hydrogenated amorphous silicon carbon nitride (SiCN:H) with 21 at.% H (model composition Si₄₆N₃₂C₂₆H₂₈), reaction Si-H + HF → Si-F + H2 of one molecule with one Si-H bond, at one 1.47 Å bond picked for a low transition state, with the attacked Si bonded to 1 H, 2 N and 1 C, and the leaving H to 1 Si, with the molecule beside it, before it reacts | r2SCAN+rVV10 (remark: the glass is a bond-switching model) | r(Si_attacked–H_leaving): 1.48 Å | distance of the molecule's fluorine atom from the attacked silicon atom: 3.18 Å | distance between the attacking molecule's fluorine and the transferring hydrogen: 0.97 Å | r(H···H) between the transferring and leaving atoms: 1.31 Å
amorphous silicon nitride with excess silicon and 13 at.% incorporated H (SiN:H, simulated as Si₅₂N₅₆H₁₆), reaction Si-H + H2O → Si-OH + H2 of one molecule with one Si-H bond, at one 1.48 Å bond picked as typical, with the attacked Si bonded to 1 H, 2 N and 1 Si, and the leaving H to 1 Si, with the molecule beside it, before it reacts | r2SCAN+rVV10 (remark: the glass is a bond-switching model) | r(Si_attacked–H_leaving): 1.48 Å | distance of the molecule's oxygen atom from the attacked silicon atom: 3.39 Å | distance between the attacking molecule's oxygen and the transferring hydrogen: 0.97 Å | r(H···H) between the transferring and leaving atoms: 2.26 Å
amorphous SiN:H containing 20 at.% hydrogen (modeled as Si₄₄N₆₂H₂₆), reaction Si-H + CH3OH → Si-OCH3 + H2 of one molecule with one Si-H bond, at one 1.47 Å bond picked for a low transition state, with the attacked Si bonded to 1 H and 3 N, and the leaving H to 1 Si, with the molecule beside it, before it reacts | r2SCAN+rVV10 (remark: the glass is a bond-switching model) | r(Si_attacked–H_leaving): 1.47 Å | distance of the molecule's oxygen atom from the attacked silicon atom: 4.89 Å | distance between the attacking molecule's oxygen and the transferring hydrogen: 0.98 Å | r(H···H) between the transferring and leaving atoms: 3.91 Å
hydrogenated amorphous silicon carbon nitride (SiCN:H) with 39 at.% H (model composition Si₃₆N₂₂C₂₈H₅₄), reaction Si-H + HCl → Si-Cl + H2 of one molecule with one Si-H bond, at one 1.49 Å bond picked as typical, with the attacked Si bonded to 1 H, 2 N and 1 C, and the leaving H to 1 Si, with the molecule beside it, before it reacts | r2SCAN+rVV10 (remark: the glass is a bond-switching model) | r(Si_attacked–H_leaving): 1.48 Å | distance of the molecule's chlorine atom from the attacked silicon atom: 3.51 Å | distance between the attacking molecule's chlorine and the transferring hydrogen: 1.36 Å | r(H···H) between the transferring and leaving atoms: 2.33 Å
amorphous hydrogenated silicon carbide (a-SiC:H) containing 42 at.% hydrogen (Si₄₀C₄₄H₆₀ model), reaction Si-H + HF → Si-F + H2 of one molecule with one Si-H bond, at one 1.48 Å bond picked as typical, with the attacked Si bonded to 1 H and 3 C, and the leaving H to 1 Si, with the molecule beside it, before it reacts | r2SCAN+rVV10 (remark: the glass is a bond-switching model) | r(Si_attacked–H_leaving): 1.48 Å | distance of the molecule's fluorine atom from the attacked silicon atom: 5.94 Å | distance between the attacking molecule's fluorine and the transferring hydrogen: 0.95 Å | r(H···H) between the transferring and leaving atoms: 3.79 Å
hydrogenated amorphous silicon, with 10% H (modelled as H12Si108), reaction Si-H + H2 → Si-H + H2 of one molecule with one Si-H bond, at one 1.49 Å bond picked as typical, with the attacked Si bonded to 1 H and 3 Si, and the leaving H to 1 Si, with the molecule beside it, before it reacts | r2SCAN+rVV10 (remark: a learned potential made the glass) | r(Si_attacked–H_leaving): 1.49 Å | distance between the attacked Si and the attacking H of the molecule: 3.31 Å | distance d(H–H) between the molecule's attacking atom and the atom being transferred: 0.75 Å | r(H···H) between the transferring and leaving atoms: 2.04 Å